formula	space group	theory	remark	result
cubic V3(PO4)2	P4_332, #212	r2SCAN	-	shear modulus 93 GPa; Young's modulus 229 GPa
monoclinic Na16Ce9O25(O2)	Cm, #8	r2SCAN	-	net moment 0.00 μB/atom
tetragonal Gd2LuMg2Si3O11N	I-4, #82	r2SCAN	the magnetic order is undecided	largest atomic moment 6.85 μB; magnetisation 0.00 T; lead of parallel spins over the best other order 0.0 meV per magnetic atom
monoclinic LiMgZrTaN4	C2, #5	r2SCAN	-	volume 10.9 Å³/atom
rhombohedral CsRbNi18In16Sb4	R3m, #160	r²SCAN+rVV10	the magnetic order is undecided	net moment 0.02 μB/atom
trigonal TaSbO4F2	P-3m1, #164	r2SCAN	-	energy of formation -2.47 eV/atom
rhombohedral ScTaMnCo3	R3m, #160	r2SCAN	-	calculated band gap 0.00 eV
cubic Ni5Co3O8	Im-3m, #229	r²SCAN+U	-	volume 9.3 Å³/atom